Computed values

Formula, Symmetry, Case, Theory, M_tot per cell [Bohr magnetons], Highest spin magnetic moment among all atomic sites [Bohr magnetons]
SiC2N4, Pn-3m, "germanium at the nitrogen position, 1 in 16", LDA, 1, 0.160
UPb2TeO8, P2_1/c, "neutral oxygen vacancy (site 3 of 4), 24-atom cell", r2SCAN, 2, 0.825